First-principles data

| Crystal | Symmetry | System | Functional | Remark | Average DOS within approximately ±0.4 eV of the Fermi level [states/eV per atom] |
|---|---|---|---|---|---|
| Se4W3 | P63/m | keeping the Nb3Se4 lattice | DFT (r2SCAN) | doubtful: the average over energy may be far from the value at the Fermi level itself, and can even change the other way | 0.596 |